Calculated properties

Formula & Symmetry & Case & Method & Calculated VBM–CBM gap [eV] & lab value \\
\hline
Ru4RhPt3 & P4mm & - & HISS & 0.00 & - \\
plumbic oxide (PbO$_{2}$) & - & (110)-cut slab, approx. thickness 9 Å, S instead of the outermost O & HSE06 & 1.58 & - \\
trigonal VMoC (vanadium molybdenum carbide) & P3m1 & (11$\bar{2}$0) facet, thickness t = 7.4 Å & HSEsol & 0.00 & bulk VMoC (hexagonal): band gap 0 eV (a metal, no gap) \\
trigonal CoPt$_{2}$Ni$_{3}$ intermetallic & P$\bar{3}$m1 & (10$\bar{1}$0) facet, thickness t = 6.8 Å & LDA & 0.00 & - \\
Cd3Hg2Se5 & R3m & (11-20) surface, 8.6 Å film & HSEsol & 1.69 & - \\
rhombohedral SrCaRhGa intermetallic & R3m & (11$\bar{2}$0) facet, thickness t = 10.6 Å & HSE06 & 0.00 & - \\
rhombohedral MgTiN$_{2}$ (magnesium titanium nitride) & R$\bar{3}$m & - & HSE06 & 1.31 & - \\
AgIn5 & Cmmm & - & r2SCAN-L & 0.00 & - \\
rhombohedral LaYO$_{2}$ (lanthanum yttrium oxide) & R$\bar{3}$m & - & revTPSS & 0.00 & - \\
monoclinic V$_{9}$Ir intermetallic & C2/m & (100) facet, thickness t = 18.0 Å & HSE06 & 0.00 & - \\
tetragonal Ge$_{3}$O$_{4}$ & P4$_{2}$/mbc & - & mBEEF & 2.46 & - \\
hexagonal Hf$_{3}$ZrIn$_{3}$ intermetallic & P6$_{3}$/m & - & r2SCAN+SOC & 0.00 & - \\
Mo2AlC & R3m & (11-20) surface, 9.0 Å film & HISS & 0.00 & - \\
tetragonal ReGaSi (rhenium gallium silicide) & P4/nmm & (110) facet, thickness t = 4.5 Å & HSE06 & 0.00 & - \\
Sc2InN3 & C2/c & (010) surface, 14.4 Å film & r2SCAN & 0.72 & - \\
tetragonal BaIr$_{4}$Si$_{4}$ (barium iridium silicide) & I4/m & - & HSE06 & 0.00 & - \\
monoclinic HfSnSe$_{4}$ (hafnium tin selenide) & P2$_{1}$/m & 2D sheet, 1L & HSEsol & 1.29 & - \\
orthorhombic YB (yttrium boride) & Cmcm & (100) facet, thickness t = 8.8 Å & PBEsol & 0.00 & - \\
hexagonal LaCuIn intermetallic & P$\bar{6}$2m & (10$\bar{1}$0) facet, thickness t = 12.9 Å & AM05 & 0.00 & - \\
hexagonal SnTa$_{4}$C$_{2}$As & P$\bar{6}$m2 & (11$\bar{2}$0) facet, thickness t = 4.9 Å & HISS & 0.00 & - \\
orthorhombic Ti$_{2}$NbGe$_{6}$ (titanium niobium germanide) & C222 & (001) facet, thickness t = 20.2 Å & r2SCAN+D3(BJ) & 0.00 & - \\
Sc3Pd2 & P4/mmm & (110) surface, 9.2 Å film & LDA & 0.00 & - \\
ceria (CeO2) & Fm-3m & (111) surface, 15.6 Å film & HSEsol & 3.52 & bulk CeO2 (cubic, Fm-3m): band gap 3.2 eV \\
rhombohedral Au$_{6}$CuSn$_{12}$ intermetallic & R$\bar{3}$ & (10$\bar{1}$1) facet, thickness t = 7.7 Å & r2SCAN & 0.00 & - \\